DFT results

Cl14 Cs1 Ni7 Si7 Y14 [No. 174] by r²SCAN+rVV10 → volume 27.2 Å³/atom
Ta$_{4}$Ga$_{2}$C$_{3}$ (tantalum gallium carbide) [No. 164] by r²SCAN → share of the equilibrium shape on its main form of face 43 %, elongation of the equilibrium shape 1, sphericity of the equilibrium shape 0.86
Ni1 P4 Si3 [No. 121], (211) surface, treated as non-magnetic by r²SCAN (remark: may be polar) → surface energy 1.04 J/m2
Cu1 Ga1 Ge24 P5 Sc1 Si32 [No. 1], treated as non-magnetic by r²SCAN → formation energy 0.00 eV/atom
HfRu$_{8}$Si$_{7}$ (hafnium ruthenium silicide) [No. 221] by r²SCAN → bulk modulus 269 GPa
LiVP [P4/nmm] by r²SCAN → net magnetic moment 0.00 μB/atom
intermetallic MoPd$_{2}$ [No. 71] by r²SCAN → net magnetic moment 0.00 μB/atom
Ba3Cu4P2 [P-3m1], (01-13) surface by r²SCAN (remark: on (01−13), nearest to Ba and P) → barrier to splitting gaseous NH3 in r2SCAN 0.10 eV, barrier to splitting adsorbed NH3 in r2SCAN 0.82 eV, transition-state energy for splitting NH3 in r2SCAN 0.1 eV, energy of NH3's fragments side by side in r2SCAN -0.61 eV
delafossite CuAlO2 [R-3m] by RPA on RPBE's orbitals, for r²SCAN's lowest face → surface energy by the RPA 1.07 J/m²
Ni$_{5}$Be$_{4}$Si$_{2}$ (nickel beryllium silicide) [No. 71] by r²SCAN → volume 9.8 Å³/atom
YAl$_{3}$C$_{3}$ (yttrium aluminum carbide) [No. 162], (0001) surface by r²SCAN → ionization energy 1.63 eV
CaMgS$_{2}$ (calcium magnesium sulfide) [No. 166] by HSE → calculated band gap 3.76 eV